Relaxed structures from a DFT study of these cases:
- tricarbonyl(trimethylenemethane)ruthenium adsorbed on a full inhibitor layer of trimethoxy(phenyl)silane (bound by SiPh(OMe)3 → SiC8H11O2* + CH3O*; 1.1 per nm²) on bare TiN(100)
- the reaction [CH3O]* + Ru(tmm)(CO)3 → [CH3O]Ru(tmm)(CO)2* + CO (Ru(tmm)(CO)3 = tricarbonyl(trimethylenemethane)ruthenium) at a full inhibitor layer of trimethoxy(phenyl)silane (bound by SiPh(OMe)3 → SiC8H11O2* + CH3O*; 1.1 per nm²) on bare TiN(100)
- tricarbonyl(trimethylenemethane)ruthenium adsorbed on a full inhibitor layer of trimethoxy(phenyl)silane (bound by SiPh(OMe)3 → SiC8H11O2* + CH3O*; 1.1 per nm²), less one molecule per cell, on bare TiN(100)
- the reaction Ru(tmm)(CO)3 → Ru(tmm)(CO)2* + CO* (Ru(tmm)(CO)3 = tricarbonyl(trimethylenemethane)ruthenium) at a full inhibitor layer of trimethoxy(phenyl)silane (bound by SiPh(OMe)3 → SiC8H11O2* + CH3O*; 1.1 per nm²), less one molecule per cell, on bare TiN(100)

They can include metastable forms and reference structures, such as a clean host or a free molecule. Learned potentials proposed many of the starting structures, and made any amorphous part.

A slab (C25H34N80O9RuSi2Ti80), relaxed in r2SCAN+rVV10 with the first 80 atoms held:
231
Lattice="13.3585 0 0 0 13.3585 0 0 0 27.5" pbc="T T F"
N 0 0 6
N 6.679 0 6
Ti 4.676 0.668 6
Ti 11.355 0.668 6
N 2.672 1.336 6
N 9.351 1.336 6
Ti 0.668 2.004 6
Ti 7.347 2.004 6
N 5.343 2.672 6
N 12.023 2.672 6
Ti 3.34 3.34 6
Ti 10.019 3.34 6
N 1.336 4.008 6
N 8.015 4.008 6
Ti 6.011 4.676 6
Ti 12.691 4.676 6
N 4.008 5.343 6
N 10.687 5.343 6
Ti 2.004 6.011 6
Ti 8.683 6.011 6
N 0 6.679 6
N 6.679 6.679 6
Ti 4.676 7.347 6
Ti 11.355 7.347 6
N 2.672 8.015 6
N 9.351 8.015 6
Ti 0.668 8.683 6
Ti 7.347 8.683 6
N 5.343 9.351 6
N 12.023 9.351 6
Ti 3.34 10.019 6
Ti 10.019 10.019 6
N 1.336 10.687 6
N 8.015 10.687 6
Ti 6.011 11.355 6
Ti 12.691 11.355 6
N 4.008 12.023 6
N 10.687 12.023 6
Ti 2.004 12.691 6
Ti 8.683 12.691 6
Ti 0 0 8.112
Ti 6.679 0 8.112
N 4.676 0.668 8.112
N 11.355 0.668 8.112
Ti 2.672 1.336 8.112
Ti 9.351 1.336 8.112
N 0.668 2.004 8.112
N 7.347 2.004 8.112
Ti 5.343 2.672 8.112
Ti 12.023 2.672 8.112
N 3.34 3.34 8.112
N 10.019 3.34 8.112
Ti 1.336 4.008 8.112
Ti 8.015 4.008 8.112
N 6.011 4.676 8.112
N 12.691 4.676 8.112
Ti 4.008 5.343 8.112
Ti 10.687 5.343 8.112
N 2.004 6.011 8.112
N 8.683 6.011 8.112
Ti 0 6.679 8.112
Ti 6.679 6.679 8.112
N 4.676 7.347 8.112
N 11.355 7.347 8.112
Ti 2.672 8.015 8.112
Ti 9.351 8.015 8.112
N 0.668 8.683 8.112
N 7.347 8.683 8.112
Ti 5.343 9.351 8.112
Ti 12.023 9.351 8.112
N 3.34 10.019 8.112
N 10.019 10.019 8.112
Ti 1.336 10.687 8.112
Ti 8.015 10.687 8.112
N 6.011 11.355 8.112
N 12.691 11.355 8.112
Ti 4.008 12.023 8.112
Ti 10.687 12.023 8.112
N 2.004 12.691 8.112
N 8.683 12.691 8.112
N 6.681 0.005 10.236
Ti 4.663 0.641 10.207
Ti 11.347 0.667 10.241
N 2.676 1.339 10.235
N 9.348 1.338 10.238
Ti 0.663 1.988 10.214
Ti 7.36 2.026 10.221
N 5.342 2.665 10.237
N 12.016 2.673 10.243
Ti 9.993 3.332 10.222
Ti 3.345 3.355 10.23
N 1.337 4.005 10.231
Ti 6.027 4.681 10.217
Ti 12.695 4.68 10.223
N 4.015 5.342 10.243
N 10.687 5.342 10.233
Ti 2.014 6.021 10.224
Ti 8.678 5.995 10.219
N 6.676 6.683 10.24
N 13.355 6.677 10.23
Ti 4.663 7.343 10.232
Ti 11.347 7.35 10.216
N 2.675 8.022 10.235
N 9.355 8.009 10.239
Ti 0.679 8.662 10.227
Ti 7.357 8.675 10.223
N 5.345 9.346 10.235
N 12.027 9.349 10.234
Ti 3.351 10.032 10.22
Ti 10.021 10.02 10.227
N 1.33 10.686 10.236
N 8.01 10.692 10.235
Ti 5.983 11.362 10.213
Ti 12.673 11.374 10.224
N 10.685 12.021 10.23
Ti 2.026 12.686 10.21
Ti 8.704 12.702 10.232
N 0.004 13.356 10.238
N 8.012 4.011 10.265
N 4.006 12.022 10.262
Ti 2.679 1.363 12.229
Ti 5.376 2.663 12.221
Ti 12.076 2.762 12.228
Ti 1.332 3.999 12.218
Ti 10.662 5.351 12.22
Ti 6.782 6.653 12.224
Ti 12.056 9.332 12.22
Ti 5.394 9.456 12.218
Ti 1.331 10.697 12.214
Ti 8.016 10.681 12.214
Ti 0.098 13.341 12.235
Ti 6.66 13.323 12.218
N 4.676 0.678 12.343
Ti 9.222 1.406 12.273
N 10.033 3.347 12.331
N 6.009 4.684 12.336
Ti 3.969 5.216 12.28
N 2.01 6.003 12.347
N 8.694 6.024 12.346
Ti 13.354 6.638 12.264
Ti 2.538 8.063 12.268
Ti 9.36 8.056 12.281
N 3.34 10.019 12.348
Ti 10.658 11.886 12.268
N 0.666 2.004 12.371
N 7.317 1.998 12.38
N 3.341 3.319 12.407
N 12.686 4.67 12.381
N 11.36 7.34 12.363
N 0.649 8.692 12.39
N 7.342 8.686 12.373
N 10.023 10.004 12.392
N 6.025 11.362 12.361
N 12.701 11.353 12.367
N 1.999 12.695 12.362
N 8.673 12.69 12.369
Ti 8.001 4.024 12.525
Ti 3.97 12.035 12.501
N 11.357 0.675 12.607
N 4.704 7.372 12.603
Si 11.049 0.504 14.266
Si 4.388 7.267 14.263
O 8.105 4.082 14.416
O 4.072 12.062 14.422
O 9.647 1.341 14.525
O 4.149 5.636 14.507
O 2.896 7.975 14.493
O 10.772 12.232 14.491
O 0.078 6.57 14.597
H 10.056 4.75 14.706
O 9.489 8.027 14.658
H 0.112 12.501 14.942
H 6.042 12.533 14.855
H 2.901 9.984 15.049
H 5.214 10.028 14.997
H 4.87 0.485 15.114
H 8.84 11.75 15.06
C 9.081 4.622 15.226
C 5.001 12.75 15.182
C 0.237 0.17 15.279
C 12.494 1.042 15.271
H 2.248 5.406 15.297
H 3.336 3.999 15.401
C 2.498 9.024 15.385
H 1.409 9.055 15.374
H 10.089 10.542 15.412
C 9.869 11.607 15.4
H 8.053 0.393 15.457
H 8.052 2.175 15.468
C 3.274 5.083 15.488
C 12.788 6.994 15.458
C 5.621 7.938 15.456
C 8.672 1.285 15.572
H 8.792 5.61 15.608
C 10.199 7.925 15.568
C 5.818 9.325 15.573
C 1.489 0.594 15.716
C 12.675 2.355 15.725
H 11.843 3.056 15.703
H 2.331 13.269 15.671
H 9.286 3.971 16.093
H 6.285 6.004 16.145
C 1.642 1.895 16.183
C 0.559 2.773 16.191
C 6.402 7.08 16.243
H 4.934 12.464 16.243
H 2.848 8.808 16.397
H 9.992 12.015 16.407
H 9.167 1.268 16.546
H 2.61 2.222 16.545
H 3.583 5.394 16.49
C 6.766 9.831 16.454
H 6.901 10.903 16.539
H 0.686 3.789 16.551
C 12.321 9.525 16.645
O 12.74 10.592 16.629
Ru 11.672 7.735 16.772
C 7.338 7.592 17.133
C 7.522 8.967 17.239
H 11.757 4.986 17.572
H 7.928 6.913 17.738
H 10.044 5.617 17.763
C 11.106 5.823 17.797
H 8.259 9.367 17.926
H 0.307 6.355 18.343
C 12.969 7.149 18.578
C 11.581 6.849 18.676
H 9.64 7.793 18.842
C 10.708 7.963 18.846
H 0.008 7.998 19.119
H 11.059 8.824 19.401

A slab (C25H34N80O9RuSi2Ti80), relaxed in r2SCAN+rVV10 with the first 80 atoms held:
231
Lattice="13.3585 0 0 0 13.3585 0 0 0 27.5" pbc="T T F"
N 0 0 6
N 6.679 0 6
Ti 4.676 0.668 6
Ti 11.355 0.668 6
N 2.672 1.336 6
N 9.351 1.336 6
Ti 0.668 2.004 6
Ti 7.347 2.004 6
N 5.343 2.672 6
N 12.023 2.672 6
Ti 3.34 3.34 6
Ti 10.019 3.34 6
N 1.336 4.008 6
N 8.015 4.008 6
Ti 6.011 4.676 6
Ti 12.691 4.676 6
N 4.008 5.343 6
N 10.687 5.343 6
Ti 2.004 6.011 6
Ti 8.683 6.011 6
N 0 6.679 6
N 6.679 6.679 6
Ti 4.676 7.347 6
Ti 11.355 7.347 6
N 2.672 8.015 6
N 9.351 8.015 6
Ti 0.668 8.683 6
Ti 7.347 8.683 6
N 5.343 9.351 6
N 12.023 9.351 6
Ti 3.34 10.019 6
Ti 10.019 10.019 6
N 1.336 10.687 6
N 8.015 10.687 6
Ti 6.011 11.355 6
Ti 12.691 11.355 6
N 4.008 12.023 6
N 10.687 12.023 6
Ti 2.004 12.691 6
Ti 8.683 12.691 6
Ti 0 0 8.112
Ti 6.679 0 8.112
N 4.676 0.668 8.112
N 11.355 0.668 8.112
Ti 2.672 1.336 8.112
Ti 9.351 1.336 8.112
N 0.668 2.004 8.112
N 7.347 2.004 8.112
Ti 5.343 2.672 8.112
Ti 12.023 2.672 8.112
N 3.34 3.34 8.112
N 10.019 3.34 8.112
Ti 1.336 4.008 8.112
Ti 8.015 4.008 8.112
N 6.011 4.676 8.112
N 12.691 4.676 8.112
Ti 4.008 5.343 8.112
Ti 10.687 5.343 8.112
N 2.004 6.011 8.112
N 8.683 6.011 8.112
Ti 0 6.679 8.112
Ti 6.679 6.679 8.112
N 4.676 7.347 8.112
N 11.355 7.347 8.112
Ti 2.672 8.015 8.112
Ti 9.351 8.015 8.112
N 0.668 8.683 8.112
N 7.347 8.683 8.112
Ti 5.343 9.351 8.112
Ti 12.023 9.351 8.112
N 3.34 10.019 8.112
N 10.019 10.019 8.112
Ti 1.336 10.687 8.112
Ti 8.015 10.687 8.112
N 6.011 11.355 8.112
N 12.691 11.355 8.112
Ti 4.008 12.023 8.112
Ti 10.687 12.023 8.112
N 2.004 12.691 8.112
N 8.683 12.691 8.112
N 6.682 0.006 10.235
Ti 4.664 0.641 10.207
Ti 11.349 0.663 10.25
N 2.677 1.339 10.235
N 9.349 1.338 10.242
Ti 0.665 1.989 10.213
Ti 7.361 2.029 10.22
N 5.343 2.665 10.238
N 12.017 2.673 10.242
Ti 9.994 3.332 10.222
Ti 3.345 3.355 10.23
N 1.337 4.007 10.235
Ti 6.028 4.681 10.217
Ti 12.696 4.684 10.227
N 4.011 5.341 10.244
N 10.686 5.342 10.234
Ti 2.003 6.023 10.237
Ti 8.672 5.985 10.212
N 6.676 6.682 10.236
N 13.357 6.678 10.231
Ti 4.661 7.341 10.247
Ti 11.364 7.345 10.211
N 2.672 8.022 10.237
N 9.354 8.009 10.236
Ti 0.675 8.662 10.23
Ti 7.342 8.678 10.214
N 5.342 9.346 10.231
N 12.026 9.35 10.233
Ti 3.354 10.03 10.224
Ti 10.024 10.03 10.22
N 1.332 10.686 10.237
N 8.01 10.691 10.233
Ti 5.986 11.36 10.213
Ti 12.674 11.372 10.227
N 10.685 12.023 10.226
Ti 2.025 12.687 10.213
Ti 8.702 12.702 10.231
N 0.005 13.355 10.235
N 8.013 4.009 10.266
N 4.008 12.022 10.261
Ti 2.682 1.363 12.231
Ti 5.378 2.663 12.221
Ti 12.076 2.767 12.224
Ti 1.333 3.999 12.224
Ti 10.659 5.353 12.221
Ti 6.785 6.655 12.225
Ti 9.363 8.05 12.223
Ti 12.048 9.331 12.22
Ti 5.4 9.457 12.22
Ti 1.332 10.696 12.213
Ti 8.018 10.678 12.216
Ti 0.106 13.342 12.235
Ti 6.665 13.321 12.218
N 4.681 0.678 12.341
Ti 9.231 1.403 12.276
N 10.034 3.347 12.338
N 6.011 4.682 12.334
Ti 3.966 5.219 12.279
Ti 13.34 6.645 12.289
Ti 2.536 8.061 12.267
Ti 10.639 11.882 12.263
N 0.668 2.004 12.364
N 7.322 1.995 12.379
N 3.342 3.319 12.41
N 12.683 4.671 12.39
N 2.007 6.004 12.365
N 8.696 6.028 12.354
N 11.341 7.345 12.373
N 0.646 8.697 12.394
N 7.35 8.681 12.366
N 3.34 10.018 12.351
N 10.017 9.991 12.4
N 6.031 11.363 12.352
N 12.696 11.353 12.379
N 2.008 12.692 12.362
N 8.674 12.691 12.363
Ti 8.004 4.02 12.529
Ti 3.975 12.037 12.49
N 11.362 0.67 12.573
N 4.687 7.366 12.564
Si 11.125 0.474 14.239
Si 4.41 7.289 14.235
O 8.091 4.075 14.424
O 4.112 12.053 14.417
O 9.743 1.337 14.541
O 4.205 5.659 14.492
O 2.927 7.986 14.537
O 10.731 12.235 14.486
O 13.331 6.655 14.587
H 6.075 12.617 14.774
H 9.516 5.493 14.911
H 3.012 10.038 14.921
H 0.185 12.366 14.922
H 4.85 0.494 15.13
H 10.006 3.793 15.131
H 5.203 10.072 15.067
H 12.042 10.749 15.07
C 0.341 0.042 15.219
C 12.626 0.95 15.198
C 9.153 4.487 15.206
C 5.041 12.766 15.154
H 3.405 3.981 15.308
C 5.779 7.98 15.256
C 2.61 9.121 15.358
H 1.522 9.182 15.406
C 5.959 9.366 15.41
C 11.161 11.278 15.446
H 8.376 0.071 15.455
H 7.995 1.824 15.46
H 12.071 3.006 15.547
C 3.47 5.042 15.543
H 6.696 6.04 15.549
H 2.437 13.084 15.546
C 1.622 0.44 15.592
C 8.783 1.08 15.571
C 12.877 2.276 15.579
H 2.463 5.465 15.598
H 10.351 10.562 15.588
C 13.301 6.761 15.736
C 6.793 7.114 15.694
C 1.842 1.759 15.972
C 0.792 2.675 15.97
C 7.115 9.866 16.001
H 7.241 10.937 16.117
H 5.043 12.444 16.208
H 2.837 2.069 16.272
H 0.965 3.704 16.266
H 8.86 4.546 16.267
C 7.938 7.62 16.298
H 3.013 8.979 16.363
H 11.41 11.763 16.392
H 3.983 5.186 16.497
C 8.098 8.992 16.456
H 9.253 1.179 16.553
H 8.702 6.94 16.646
H 8.988 9.378 16.94
H 10.62 6.033 17.101
H 12.288 4.302 17.473
Ru 13.237 7.01 17.636
C 13.142 8.911 17.613
O 13.075 10.055 17.647
C 11.048 6.607 17.914
C 1.751 6.926 17.998
C 12.712 4.904 18.266
O 2.862 6.878 18.275
H 10.477 7.462 18.255
C 11.911 5.938 18.837
H 0.11 4.424 18.875
C 12.575 6.785 19.775
H 12.052 7.653 20.158
H 13.33 6.358 20.423

A slab (C25H34N80O9RuSi2Ti80), relaxed in r2SCAN+rVV10 with the first 80 atoms held:
231
Lattice="13.3585 0 0 0 13.3585 0 0 0 27.5" pbc="T T F"
N 0 0 6
N 6.679 0 6
Ti 4.676 0.668 6
Ti 11.355 0.668 6
N 2.672 1.336 6
N 9.351 1.336 6
Ti 0.668 2.004 6
Ti 7.347 2.004 6
N 5.343 2.672 6
N 12.023 2.672 6
Ti 3.34 3.34 6
Ti 10.019 3.34 6
N 1.336 4.008 6
N 8.015 4.008 6
Ti 6.011 4.676 6
Ti 12.691 4.676 6
N 4.008 5.343 6
N 10.687 5.343 6
Ti 2.004 6.011 6
Ti 8.683 6.011 6
N 0 6.679 6
N 6.679 6.679 6
Ti 4.676 7.347 6
Ti 11.355 7.347 6
N 2.672 8.015 6
N 9.351 8.015 6
Ti 0.668 8.683 6
Ti 7.347 8.683 6
N 5.343 9.351 6
N 12.023 9.351 6
Ti 3.34 10.019 6
Ti 10.019 10.019 6
N 1.336 10.687 6
N 8.015 10.687 6
Ti 6.011 11.355 6
Ti 12.691 11.355 6
N 4.008 12.023 6
N 10.687 12.023 6
Ti 2.004 12.691 6
Ti 8.683 12.691 6
Ti 0 0 8.112
Ti 6.679 0 8.112
N 4.676 0.668 8.112
N 11.355 0.668 8.112
Ti 2.672 1.336 8.112
Ti 9.351 1.336 8.112
N 0.668 2.004 8.112
N 7.347 2.004 8.112
Ti 5.343 2.672 8.112
Ti 12.023 2.672 8.112
N 3.34 3.34 8.112
N 10.019 3.34 8.112
Ti 1.336 4.008 8.112
Ti 8.015 4.008 8.112
N 6.011 4.676 8.112
N 12.691 4.676 8.112
Ti 4.008 5.343 8.112
Ti 10.687 5.343 8.112
N 2.004 6.011 8.112
N 8.683 6.011 8.112
Ti 0 6.679 8.112
Ti 6.679 6.679 8.112
N 4.676 7.347 8.112
N 11.355 7.347 8.112
Ti 2.672 8.015 8.112
Ti 9.351 8.015 8.112
N 0.668 8.683 8.112
N 7.347 8.683 8.112
Ti 5.343 9.351 8.112
Ti 12.023 9.351 8.112
N 3.34 10.019 8.112
N 10.019 10.019 8.112
Ti 1.336 10.687 8.112
Ti 8.015 10.687 8.112
N 6.011 11.355 8.112
N 12.691 11.355 8.112
Ti 4.008 12.023 8.112
Ti 10.687 12.023 8.112
N 2.004 12.691 8.112
N 8.683 12.691 8.112
N 6.675 0.004 10.231
Ti 4.659 0.637 10.206
Ti 11.345 0.669 10.242
N 2.673 1.332 10.235
N 9.347 1.337 10.234
Ti 0.668 1.995 10.206
Ti 7.359 2.025 10.219
N 5.34 2.662 10.236
N 12.016 2.669 10.237
Ti 9.991 3.33 10.214
Ti 3.344 3.354 10.227
N 1.337 4.007 10.23
Ti 6.028 4.678 10.215
Ti 12.691 4.674 10.222
N 4.017 5.342 10.238
N 10.691 5.346 10.232
Ti 2.016 6.02 10.229
Ti 8.685 5.996 10.214
N 0 6.677 10.243
N 6.682 6.681 10.232
Ti 4.672 7.34 10.234
Ti 11.359 7.37 10.217
N 9.357 8.009 10.235
Ti 0.652 8.683 10.238
Ti 7.363 8.677 10.215
N 5.339 9.346 10.232
Ti 3.325 10.035 10.236
Ti 10.049 10.012 10.228
N 8.014 10.691 10.232
Ti 12.677 11.341 10.228
Ti 5.973 11.36 10.211
N 10.684 12.021 10.233
Ti 2.015 12.665 10.225
Ti 8.692 12.704 10.221
N 0.001 13.354 10.242
N 8.013 4.011 10.26
N 2.667 8.023 10.256
N 12.031 9.353 10.26
N 1.325 10.682 10.265
N 3.999 12.019 10.268
Ti 2.678 1.358 12.229
Ti 5.377 2.662 12.219
Ti 12.075 2.757 12.222
Ti 1.333 3.993 12.219
Ti 10.659 5.346 12.217
Ti 6.793 6.654 12.212
Ti 5.393 9.455 12.212
Ti 8.013 10.679 12.206
Ti 6.654 13.322 12.211
Ti 0.09 13.352 12.237
N 4.674 0.677 12.339
Ti 9.215 1.411 12.269
N 10.028 3.347 12.316
N 6.017 4.678 12.324
Ti 3.966 5.207 12.273
N 8.7 6.024 12.329
Ti 13.355 6.608 12.277
N 11.357 7.32 12.349
Ti 2.559 8.066 12.294
Ti 9.361 8.057 12.284
N 0.678 8.637 12.331
N 12.672 11.41 12.273
Ti 10.642 11.903 12.264
N 8.665 12.695 12.342
N 0.664 2.004 12.363
N 7.313 2.003 12.381
N 3.341 3.311 12.404
N 12.685 4.661 12.369
N 2.015 5.996 12.353
N 7.344 8.688 12.352
Ti 12.062 9.331 12.449
N 3.343 10.016 12.366
N 10.011 10.012 12.383
Ti 1.321 10.713 12.359
N 6.025 11.362 12.354
N 1.995 12.699 12.38
Ti 8.003 4.029 12.532
Ti 3.969 12.03 12.527
N 11.344 0.685 12.601
N 4.726 7.349 12.558
Si 4.505 7.204 14.234
Si 11.021 0.516 14.264
O 8.158 4.153 14.405
C 12.95 9.804 14.359
O 4.117 12.069 14.422
O 9.624 1.364 14.51
O 4.22 5.578 14.47
O 3.063 7.961 14.517
O 0.631 10.469 14.463
O 10.678 12.255 14.483
O 9.438 8.077 14.576
H 10.183 4.527 14.67
O 0.06 6.346 14.68
H 8.629 12.071 14.737
H 6.098 12.5 14.846
H 5.385 9.923 14.979
H 0.048 12.463 15.006
H 4.945 0.464 15.143
C 9.193 4.722 15.136
C 10.45 8.36 15.106
H 9.075 5.806 15.231
C 12.897 7.231 15.242
C 9.556 11.767 15.231
C 5.064 12.727 15.187
C 0.191 0.144 15.292
C 12.474 1.046 15.258
H 3.059 9.896 15.28
H 9.631 10.685 15.261
H 3.301 3.991 15.352
H 2.342 5.495 15.35
C 5.813 7.824 15.376
H 8.19 2.386 15.533
C 3.34 5.071 15.477
C 6.002 9.21 15.528
H 8.048 0.614 15.638
C 8.743 1.455 15.64
H 11.88 3.095 15.616
C 2.797 8.884 15.592
C 1.457 0.555 15.698
C 12.692 2.373 15.651
H 2.279 13.204 15.679
H 1.738 8.828 15.801
H 6.497 5.878 16.004
Ru 12.054 8.711 15.964
C 1.651 1.872 16.101
C 0.592 2.779 16.082
H 9.243 4.293 16.148
C 6.604 6.951 16.134
H 9.582 12.159 16.249
H 5.001 12.419 16.241
H 2.63 2.188 16.442
H 0.744 3.806 16.397
C 6.938 9.7 16.428
H 3.729 5.316 16.47
H 3.375 8.597 16.473
H 7.06 10.771 16.548
H 9.325 1.449 16.565
C 7.535 7.447 17.041
H 11.98 11.396 17.012
C 7.695 8.818 17.194
H 0.763 10.256 17.193
C 11.491 10.467 17.285
C 0.247 9.351 17.491
H 10.436 10.525 17.518
H 8.144 6.762 17.62
H 0.859 8.546 17.881
H 8.415 9.203 17.907
C 12.254 9.447 17.93
C 11.583 8.215 18.167
H 10.523 8.223 18.388
H 12.148 7.372 18.542

A slab (C25H34N80O9RuSi2Ti80), relaxed in r2SCAN+rVV10 with the first 80 atoms held:
231
Lattice="13.3585 0 0 0 13.3585 0 0 0 27.5" pbc="T T F"
N 0 0 6
N 6.679 0 6
Ti 4.676 0.668 6
Ti 11.355 0.668 6
N 2.672 1.336 6
N 9.351 1.336 6
Ti 0.668 2.004 6
Ti 7.347 2.004 6
N 5.343 2.672 6
N 12.023 2.672 6
Ti 3.34 3.34 6
Ti 10.019 3.34 6
N 1.336 4.008 6
N 8.015 4.008 6
Ti 6.011 4.676 6
Ti 12.691 4.676 6
N 4.008 5.343 6
N 10.687 5.343 6
Ti 2.004 6.011 6
Ti 8.683 6.011 6
N 0 6.679 6
N 6.679 6.679 6
Ti 4.676 7.347 6
Ti 11.355 7.347 6
N 2.672 8.015 6
N 9.351 8.015 6
Ti 0.668 8.683 6
Ti 7.347 8.683 6
N 5.343 9.351 6
N 12.023 9.351 6
Ti 3.34 10.019 6
Ti 10.019 10.019 6
N 1.336 10.687 6
N 8.015 10.687 6
Ti 6.011 11.355 6
Ti 12.691 11.355 6
N 4.008 12.023 6
N 10.687 12.023 6
Ti 2.004 12.691 6
Ti 8.683 12.691 6
Ti 0 0 8.112
Ti 6.679 0 8.112
N 4.676 0.668 8.112
N 11.355 0.668 8.112
Ti 2.672 1.336 8.112
Ti 9.351 1.336 8.112
N 0.668 2.004 8.112
N 7.347 2.004 8.112
Ti 5.343 2.672 8.112
Ti 12.023 2.672 8.112
N 3.34 3.34 8.112
N 10.019 3.34 8.112
Ti 1.336 4.008 8.112
Ti 8.015 4.008 8.112
N 6.011 4.676 8.112
N 12.691 4.676 8.112
Ti 4.008 5.343 8.112
Ti 10.687 5.343 8.112
N 2.004 6.011 8.112
N 8.683 6.011 8.112
Ti 0 6.679 8.112
Ti 6.679 6.679 8.112
N 4.676 7.347 8.112
N 11.355 7.347 8.112
Ti 2.672 8.015 8.112
Ti 9.351 8.015 8.112
N 0.668 8.683 8.112
N 7.347 8.683 8.112
Ti 5.343 9.351 8.112
Ti 12.023 9.351 8.112
N 3.34 10.019 8.112
N 10.019 10.019 8.112
Ti 1.336 10.687 8.112
Ti 8.015 10.687 8.112
N 6.011 11.355 8.112
N 12.691 11.355 8.112
Ti 4.008 12.023 8.112
Ti 10.687 12.023 8.112
N 2.004 12.691 8.112
N 8.683 12.691 8.112
N 6.68 0.004 10.226
Ti 4.667 0.642 10.199
Ti 11.35 0.664 10.163
N 2.673 1.33 10.233
N 9.359 1.334 10.244
Ti 0.658 1.979 10.223
Ti 7.368 2.021 10.221
N 5.344 2.665 10.229
N 12.011 2.659 10.247
Ti 9.994 3.328 10.229
Ti 3.341 3.357 10.217
N 1.332 4.003 10.231
Ti 6.024 4.683 10.217
Ti 12.685 4.658 10.217
N 4.014 5.343 10.232
N 10.687 5.34 10.233
Ti 2.016 6.018 10.22
Ti 8.676 5.986 10.21
N 6.678 6.682 10.231
N 13.356 6.678 10.233
Ti 4.665 7.344 10.248
Ti 11.351 7.35 10.201
N 2.671 8.022 10.249
N 9.357 8.017 10.235
Ti 0.689 8.705 10.242
Ti 7.349 8.676 10.211
N 5.339 9.348 10.242
N 12.028 9.355 10.239
Ti 10.032 10.045 10.232
N 1.336 10.689 10.222
N 8.015 10.693 10.234
Ti 5.989 11.355 10.218
Ti 2.006 12.661 10.24
Ti 8.698 12.708 10.23
N 13.357 0.001 10.255
N 8.012 4.008 10.263
Ti 3.331 10.034 10.251
Ti 12.704 11.376 10.25
N 4.003 12.019 10.281
N 10.693 12.035 10.252
Ti 2.688 1.367 12.219
Ti 5.377 2.656 12.207
Ti 12.067 2.75 12.236
Ti 1.326 3.998 12.217
Ti 10.661 5.352 12.221
Ti 13.337 6.645 12.218
Ti 6.79 6.663 12.218
Ti 9.369 8.051 12.224
Ti 12.045 9.331 12.236
Ti 5.388 9.451 12.232
Ti 8.022 10.68 12.213
Ti 6.657 13.318 12.217
N 4.674 0.683 12.319
Ti 9.208 1.394 12.291
N 10.023 3.348 12.345
N 6.007 4.682 12.329
Ti 3.96 5.203 12.263
N 8.701 6.034 12.346
Ti 2.554 8.051 12.286
Ti 1.319 10.668 12.337
N 6.022 11.353 12.346
N 12.658 11.382 12.321
Ti 10.667 11.909 12.31
Ti 0.102 13.352 12.3
N 0.678 2.01 12.376
N 7.313 1.996 12.371
N 3.341 3.314 12.391
N 12.684 4.674 12.398
N 1.997 5.998 12.36
N 11.351 7.341 12.377
N 0.643 8.627 12.355
N 7.354 8.684 12.366
N 3.363 10.016 12.378
N 10.022 10.011 12.41
N 2.025 12.705 12.358
N 8.674 12.684 12.359
Ti 8.001 4.026 12.511
Ti 3.982 12.048 12.458
N 4.691 7.352 12.563
N 11.395 0.741 12.798
Si 4.456 7.164 14.234
C 0.522 10.319 14.281
Si 10.947 0.578 14.422
O 8.026 4.124 14.41
H 6.346 12.5 14.389
O 9.414 1.235 14.461
O 4.19 5.548 14.473
O 2.976 7.877 14.533
O 4.294 12.252 14.566
O 10.82 12.283 14.585
O 0.395 13.214 14.589
H 12.074 3.27 14.695
H 5.418 0.633 14.787
H 9.615 5.37 14.873
C 5.476 12.903 14.946
H 5.69 4.242 15.067
O 13.13 9.994 15.101
H 9.039 11.378 15.106
C 9.101 4.452 15.224
H 1.794 6.294 15.17
C 5.82 7.872 15.249
H 5.021 9.896 15.194
C 1.377 12.953 15.169
H 7.751 2.02 15.337
H 9.847 3.649 15.256
H 4.002 3.739 15.395
C 4.699 4.573 15.391
H 6.967 6.036 15.381
C 8.481 1.237 15.539
C 2.044 7.315 15.467
H 1.152 7.936 15.46
C 5.852 9.257 15.49
C 10.045 11.528 15.508
H 7.988 0.265 15.606
C 12.291 2.733 15.619
C 6.937 7.099 15.604
H 10.528 10.559 15.634
C 11.852 1.417 15.809
H 5.697 12.744 16.007
C 6.951 9.834 16.115
C 8.032 7.684 16.232
Ru 2.85 12.612 16.215
H 8.768 4.643 16.255
H 6.959 10.9 16.31
H 13.356 4.418 16.412
H 4.757 4.998 16.395
H 3.284 9.781 16.415
H 9.001 1.451 16.477
H 8.881 7.074 16.515
H 2.475 7.316 16.472
C 8.03 9.047 16.504
H 9.974 12.032 16.475
C 3.185 1.059 16.587
C 13.012 3.406 16.596
H 1.499 10.112 16.719
C 2.523 10.442 16.81
C 12.14 0.806 17.033
O 3.278 2.127 17.021
H 8.872 9.495 17.018
H 11.849 13.133 17.205
H 4.979 11.184 17.566
C 13.284 2.779 17.807
C 2.85 11.337 17.865
C 4.18 11.834 17.904
C 12.838 1.482 18.026
H 0.796 12.028 18.018
C 1.834 12.326 18.117
H 0.492 3.296 18.571
H 4.442 12.583 18.641
H 2.03 13.097 18.853
H 13.051 0.988 18.967
